Calculated properties

Formula  Symmetry  System  Method  Work function Φ [eV]
Ga1 Zr2 (10-10) surface  #194  12.5 Å film  PBEsol  3.82
Mg1 S3 Y2 (110) surface  #139  10.7 Å film  LDA  2.81
TiNbSi4  C2/m  (100) surface, 20.4 Å film  HSE12s  4.30
Co1 Ta1 (10-10) surface  #194  8.6 Å film  HSE06  4.53
Bi1 Sb1 Sn1 Zn1 (11-20) surface  #160  6.8 Å film  PBEsol  4.68
Al2 La2 Pd1 (110) surface  #12  8.4 Å film  OFR2  3.23
Mg1 Pt2 Si2 Y1 (11-20) surface  #164  10.5 Å film  r²SCAN+SOC  4.24
Se1 Th1 (110) surface  #221  15.3 Å film  r²SCAN+SOC  2.39